Computed values

With r²SCAN, we obtain for largely disordered BeNb/a-HfSiO₄, with 2 O/nm² at the interface (remark: a learned potential made the glass; this method failed its lab check) an effective gate work function φm,eff of 4.059 eV.
With r²SCAN, we obtain for crystalline Mo₃WN₄/a-ZrO₂, with 4.5 O/nm² at the interface (remark: a learned potential made the glass; this method failed its lab check) an effective gate work function φm,eff of 4.870 eV.
Calculations on largely disordered Sr3Ag on amorphous HfO2 with 4.5 O/nm² between them with r²SCAN (remark: a learned potential made the glass; this method failed its lab check) yield an effective gate work function φm,eff of 3.461 eV.
With r²SCAN, we obtain for crystalline OsW/a-ZrO₂, with 4.5 O/nm² at the interface (remark: a learned potential made the glass; this method failed its lab check) an effective gate work function φm,eff of 4.401 eV.
Calculations on Hf₃Mg/a-ZrO₂ with r²SCAN (remark: a learned potential made the glass; this method failed a lab check: effective work function on HfO₂) yield an effective gate work function φm,eff of 3.626 eV.
With r²SCAN, we obtain for largely disordered Lu₃Pd/a-ZrO₂, with 2 O/nm² at the interface (remark: a learned potential made the glass; this method failed its lab check) an effective gate work function φm,eff of 3.342 eV.
With r²SCAN, we obtain for PdTi/a-Al₂O₃ (remark: a learned potential made the glass; this method failed a lab check: effective work function on HfO₂) an effective gate work function φm,eff of 4.000 eV.
With r²SCAN, we obtain for In₃Ru/a-HfO₂ (remark: a learned potential made the glass; this method failed a lab check: effective work function on HfO₂) an effective gate work function φm,eff of 3.931 eV.
Calculations on crystalline Cu3Pd on amorphous Al2O3 with 7 O/nm² between them with r²SCAN (remark: a learned potential made the glass; this method failed its lab check) yield an effective gate work function φm,eff of 6.447 eV.
Calculations on W₃Ru/a-Al₂O₃ with r²SCAN (remark: a learned potential made the glass; this method failed a lab check: effective work function on HfO₂) yield an effective gate work function φm,eff of 4.313 eV.
With r²SCAN, we obtain for crystalline ZrAlC₂/a-HfO₂, with 7 O/nm² at the interface (remark: a learned potential made the glass; this method failed its lab check) an effective gate work function φm,eff of 4.480 eV.
With r²SCAN, we obtain for crystalline Tc₃Re/a-HfSiO₄, with 7 O/nm² at the interface (remark: a learned potential made the glass; this method failed its lab check) an effective gate work function φm,eff of 5.416 eV.
With r²SCAN, we obtain for largely disordered AlHf on amorphous Al2O3 with 7 O/nm² between them (remark: a learned potential made the glass; this method failed its lab check) an effective gate work function φm,eff of 3.452 eV.
With r²SCAN, we obtain for crystalline Sc/a-ZrO₂ (remark: a learned potential made the glass; this method failed its lab check) an effective gate work function φm,eff of 3.345 eV.
With r²SCAN, we obtain for HfV/a-Al₂O₃ (remark: a learned potential made the glass; this method failed a lab check: effective work function on HfO₂) an effective gate work function φm,eff of 3.618 eV.
With r²SCAN, we obtain for crystalline HfV/a-ZrO₂, with 2 O/nm² at the interface (remark: a learned potential made the glass; this method failed its lab check) an effective gate work function φm,eff of 3.469 eV.
Calculations on crystalline Zr₃NbN₄/a-HfSiO₄, with 7 O/nm² at the interface with r²SCAN (remark: a learned potential made the glass; this method failed its lab check) yield an effective gate work function φm,eff of 4.936 eV.
With r²SCAN, we obtain for crystalline W₃Ir/a-ZrO₂, with 4.5 O/nm² at the interface (remark: a learned potential made the glass; this method failed its lab check) an effective gate work function φm,eff of 4.557 eV.
With r²SCAN, we obtain for Zr₃Ti/a-ZrO₂ (remark: a learned potential made the glass; this method failed a lab check: effective work function on HfO₂) an effective gate work function φm,eff of 3.722 eV.
Calculations on Ti₃Be/a-Al₂O₃ with r²SCAN (remark: a learned potential made the glass; this method failed a lab check: effective work function on HfO₂) yield an effective gate work function φm,eff of 3.858 eV.
Calculations on Sn₃Ta/a-ZrO₂ with r²SCAN (remark: a learned potential made the glass; this method failed a lab check: effective work function on HfO₂) yield an effective gate work function φm,eff of 4.290 eV.
Calculations on Al₃Cr/a-SiO₂ with r²SCAN (remark: a learned potential made the glass) yield an effective gate work function φm,eff of 3.912 eV, a work function Φ of the detached electrode of 4.203 eV and a work of adhesion Wad for rigid separation of 0.614 J m-2.
Calculations on IrTi on amorphous HfO2 with r²SCAN (remark: a learned potential made the glass; this method failed a lab check: effective work function on HfO₂) yield an effective gate work function φm,eff of 3.881 eV.
Calculations on crystalline Os₃Pt/a-HfSiO₄, with 2 O/nm² at the interface with r²SCAN (remark: a learned potential made the glass; this method failed its lab check) yield an effective gate work function φm,eff of 5.478 eV.
With r²SCAN, we obtain for crystalline MoSc/a-ZrO₂ (remark: a learned potential made the glass; this method failed its lab check) an effective gate work function φm,eff of 3.763 eV.
Calculations on Ca₃Ni/a-HfO₂ with r²SCAN (remark: a learned potential made the glass; this method failed a lab check: effective work function on HfO₂) yield an effective gate work function φm,eff of 3.264 eV.
With r²SCAN, we obtain for crystalline VN on amorphous Al2O3 with 2 O/nm² between them (remark: a learned potential made the glass; this method failed its lab check) an effective gate work function φm,eff of 4.854 eV.
With r²SCAN, we obtain for crystalline Ta3WC4 on amorphous HfO2 (remark: a learned potential made the glass; this method failed its lab check) an effective gate work function φm,eff of 3.942 eV.
With r²SCAN, we obtain for Nb3Ru on amorphous HfO2 (remark: a learned potential made the glass; this method failed a lab check: effective work function on HfO₂) an effective gate work function φm,eff of 3.820 eV.
With r²SCAN, we obtain for crystalline W₃TaC₄/a-ZrO₂, with 2 O/nm² at the interface (remark: a learned potential made the glass; this method failed its lab check) an effective gate work function φm,eff of 4.614 eV.
Calculations on largely disordered IrY/a-Al₂O₃, with 2 O/nm² at the interface with r²SCAN (remark: a learned potential made the glass; this method failed its lab check) yield an effective gate work function φm,eff of 3.527 eV.
With r²SCAN, we obtain for Sb₃Pb/a-SiO₂ (remark: a learned potential made the glass) an effective gate work function φm,eff of 3.995 eV, a work function Φ of the detached electrode of 4.008 eV and a work of adhesion Wad for rigid separation of 0.064 J m-2.